Calculated properties

- diamond (carbon), Be(C)-Cᵢ, in its lowest form at each charge: r²SCAN (remark: the spin is unsure) lowest eigenvalue of the elastic dipole tensor in charge state -2, with the Fermi level at the VBM (positive for lattice expansion) 7.1 eV, intermediate principal value of the elastic dipole tensor (positive = expansive) for charge state -2, Fermi level at the VBM 42.8 eV, largest principal value of the elastic dipole tensor in charge state -2 with the Fermi level at the VBM (positive for lattice expansion) 68.1 eV
- hexagonal lanthanum oxide (P3̄m1), Al(La)-Ge(La), in its lowest form at each charge: HSE (remark: not checked against measurements) lowest eigenvalue of the elastic dipole tensor in charge state -1, with the Fermi level at the VBM (positive for lattice expansion) -17.8 eV, intermediate principal value of the elastic dipole tensor (positive = expansive) for charge state -1, Fermi level at the VBM -12.3 eV, largest principal value of the elastic dipole tensor in charge state -1 with the Fermi level at the VBM (positive for lattice expansion) 1.4 eV
- CaF₂ (calcium fluoride) (Fm3̄m), La(Ca)-V(F), in its lowest form at each charge: HSE (remark: not checked against measurements) P_min (q = 0), lowest principal value of the elastic dipole tensor Pij (P > 0 for expansion) 6.7 eV, middle principal value of the elastic dipole tensor Pij at q = 0 (positive = expands the crystal) 6.7 eV, largest eigenvalue of the defect force-dipole tensor at charge 0 (positive when the defect expands the lattice) 7.6 eV
- ferroelectric orthorhombic hafnium oxide, C(O)-N(O), in its lowest form at each charge: DD-r²SCAN (remark: not checked against measurements) lowest eigenvalue of the elastic dipole tensor in charge state +1, with the Fermi level at the VBM (positive for lattice expansion) -7.4 eV, intermediate principal value of the elastic dipole tensor (positive = expansive) for charge state +1, Fermi level at the VBM 9.4 eV, largest principal value of the elastic dipole tensor in charge state +1 with the Fermi level at the VBM (positive for lattice expansion) 20.2 eV
- corundum (alumina), C(Al)-V(Al), in its lowest form at each charge: HSE (remark: the spin is unsure; the supercell may bias an open shell's anisotropy; not checked against measurements) P_min (q = 0), lowest principal value of the elastic dipole tensor Pij (P > 0 for expansion) 1.6 eV, middle principal value of the elastic dipole tensor Pij at q = 0 (positive = expands the crystal) 4.3 eV, largest eigenvalue of the defect force-dipole tensor at charge 0 (positive when the defect expands the lattice) 19.2 eV
- rhombohedral lanthanum aluminate, Hf(Al)-N(O), in its lowest form at each charge: HSE (remark: rough, as the host's stress is far from linear; not checked against measurements) lowest eigenvalue of the elastic dipole tensor in charge state +2, with the Fermi level at the VBM (positive for lattice expansion) 10.5 eV, intermediate principal value of the elastic dipole tensor (positive = expansive) for charge state +2, Fermi level at the VBM 26.5 eV, largest principal value of the elastic dipole tensor in charge state +2 with the Fermi level at the VBM (positive for lattice expansion) 34.4 eV
- wurtzite AlN (P63mc), C on N's site next to Ca on Al's site, in its lowest form at each charge: HSE (remark: not checked against measurements) lowest eigenvalue of the elastic dipole tensor in charge state -1, with the Fermi level at the VBM (positive for lattice expansion) 8.9 eV, intermediate principal value of the elastic dipole tensor (positive = expansive) for charge state -1, Fermi level at the VBM 28.3 eV, largest principal value of the elastic dipole tensor in charge state -1 with the Fermi level at the VBM (positive for lattice expansion) 28.3 eV
- ordered Hf₀.₅Zr₀.₅O₂ (Pc), C(O)-Y(Zr), an ordered alloy, in its lowest form at each charge: DD-r²SCAN (remark: not checked against measurements) lowest eigenvalue of the elastic dipole tensor in charge state +1, with the Fermi level at the VBM (positive for lattice expansion) 8.1 eV, intermediate principal value of the elastic dipole tensor (positive = expansive) for charge state +1, Fermi level at the VBM 12.2 eV, largest principal value of the elastic dipole tensor in charge state +1 with the Fermi level at the VBM (positive for lattice expansion) 21.8 eV
- AlAs (aluminum arsenide), Hf(Al)-V(Al), in the lowest form on its migration path: HSE (remark: not checked against measurements) lowest eigenvalue of the elastic dipole tensor in charge state -2, with the Fermi level at the VBM (positive for lattice expansion) -7.4 eV, intermediate principal value of the elastic dipole tensor (positive = expansive) for charge state -2, Fermi level at the VBM -3.4 eV, largest principal value of the elastic dipole tensor in charge state -2 with the Fermi level at the VBM (positive for lattice expansion) -0.5 eV
- β-Ga2O3 (C2/m), Ca on Ga's site next to Mg on Ga's site, in its lowest form at each charge: HSEsol (remark: the pair may not be bound; not checked against measurements) lowest eigenvalue of the elastic dipole tensor in charge state -2, with the Fermi level at the VBM (positive for lattice expansion) 16.6 eV, intermediate principal value of the elastic dipole tensor (positive = expansive) for charge state -2, Fermi level at the VBM 18.2 eV, largest principal value of the elastic dipole tensor in charge state -2 with the Fermi level at the VBM (positive for lattice expansion) 22.0 eV
- α-quartz SiO2 (P3221), As on Si's site next to Ga on Si's site, in its lowest form at each charge: HSEsol (remark: not checked against measurements) P_min (q = 0), lowest principal value of the elastic dipole tensor Pij (P > 0 for expansion) -1.7 eV, middle principal value of the elastic dipole tensor Pij at q = 0 (positive = expands the crystal) 0.7 eV, largest eigenvalue of the defect force-dipole tensor at charge 0 (positive when the defect expands the lattice) 3.2 eV
- monoclinic zirconia (P2₁/c), Si(Zr)-Ti(Zr), in its lowest form at each charge: DD-r²SCAN (remark: not checked against measurements) P_min (q = 0), lowest principal value of the elastic dipole tensor Pij (P > 0 for expansion) -14.5 eV, middle principal value of the elastic dipole tensor Pij at q = 0 (positive = expands the crystal) -7.7 eV, largest eigenvalue of the defect force-dipole tensor at charge 0 (positive when the defect expands the lattice) 3.7 eV
- cubic Y2O3 (Ia-3), Al on Y's site next to a vacancy of O, in its lowest form at each charge: r²SCAN (remark: not checked against measurements) lowest eigenvalue of the elastic dipole tensor in charge state +2, with the Fermi level at the VBM (positive for lattice expansion) -17.8 eV, intermediate principal value of the elastic dipole tensor (positive = expansive) for charge state +2, Fermi level at the VBM -8.4 eV, largest principal value of the elastic dipole tensor in charge state +2 with the Fermi level at the VBM (positive for lattice expansion) -7.7 eV
- ZnO (zinc oxide), Rh(Zn) defect, in its lowest form at each charge: r²SCAN (remark: not checked against measurements) P_min (q = 0), lowest principal value of the elastic dipole tensor Pij (P > 0 for expansion) 5.2 eV, middle principal value of the elastic dipole tensor Pij at q = 0 (positive = expands the crystal) 5.3 eV, largest eigenvalue of the defect force-dipole tensor at charge 0 (positive when the defect expands the lattice) 5.3 eV
- zircon-type hafnium silicate, Si(Hf)-Si(Hf), in its lowest form at each charge: HSEsol (remark: not checked against measurements) P_min (q = 0), lowest principal value of the elastic dipole tensor Pij (P > 0 for expansion) -46.4 eV, middle principal value of the elastic dipole tensor Pij at q = 0 (positive = expands the crystal) -11.9 eV, largest eigenvalue of the defect force-dipole tensor at charge 0 (positive when the defect expands the lattice) 2.2 eV
- Si (silicon), Zn(Si)-Crᵢ, in its lowest form at each charge: HSE P_min (q = 0), lowest principal value of the elastic dipole tensor Pij (P > 0 for expansion) 2.3 eV, middle principal value of the elastic dipole tensor Pij at q = 0 (positive = expands the crystal) 6.0 eV, largest eigenvalue of the defect force-dipole tensor at charge 0 (positive when the defect expands the lattice) 9.6 eV